First-principles data

AsI3 (No. 148) was studied in r²SCAN+D3(BJ), where its mean electron effective mass equals 0.69 electron masses. Within DFT (PBEsol), PbSi5C3Ge3 (P3m1) (+0.75% uniaxial strain along [1-100]) is found to have a volume of 16.9 Å³ per atom. 2H-WS2 was studied in GFN1-xTB (tight binding) (remark: doubtful: it relaxed to a cell whose proportions differ from the given one's by over 8%), where its shear modulus (Hill average) equals 36.85 GPa, its Young's modulus (Hill average) equals 92.58 GPa, its elastic constant C11 equals 204.7 GPa, its elastic constant C12 equals 40.00 GPa and its elastic constant C13 equals 15.19 GPa. As measured, WS2 (P63/mmc) has a Young's modulus of 302.4 GPa (monolayer). SnSi5 (P3m1) (+2.4% biaxial strain in the (0001) plane, other dimensions held) was studied in DFT (r2SCAN), where its energy relative to the unstrained cell equals 15.82 meV/atom and its mean in-plane stress, positive in tension equals 4.485 GPa. SnBrI (No. 156) was studied in optB88-vdW, where its shear modulus (Hill average) equals 7.40 GPa, its Young's modulus (Hill average) equals 19.20 GPa, its elastic constant C11 equals 30.27 GPa, its elastic constant C12 equals 10.35 GPa and its elastic constant C13 equals 10.89 GPa. Within GFN1-xTB (tight binding), GeCSi6 (No. 6) (ε_biax = -1.5% in the (001) plane) is found to have a density of states within about 0.2 eV of the Fermi level of 0.113 states/eV per atom, an energy relative to the unstrained cell of 5.249 meV/atom and a mean in-plane stress, positive in tension of -2.845 GPa. PbCdTe2 (P3m1) was studied in DFT (r2SCAN), where its mean electron effective mass equals 0.33 electron masses. Within DFT (PBEsol), a sheet of FeAlO2Cl2 (remark: not the ground state) is found to have a calculated band gap of 0.00 eV. M'-type YTaO4 (uniaxial strain ∥ [001]: -2%) was studied in PET-OMAD-S (machine-learned potential), where its energy relative to the unstrained cell equals 3.523 meV/atom and its uniaxial stress, positive in tension equals -4.664 GPa. Within DFT (PBE), Zr2NbGe6 (C222) is found to have a calculated band gap of 0.00 eV. BaAl2HfO6 (Imm2) was studied in SevenNet-l3i5 (machine-learned potential), where its formation energy equals -2.92 eV per atom. Within PET-OMAD-S (machine-learned potential), Pb2Sc2Se5 (P3m1) (P3m1 order with 43% unlike pairs) (remark: doubtful: it includes the strain energy of another functional's geometry) is found to have an energy relative to the P-3m1 order with 29% unlike pairs of 27.36 meV/atom.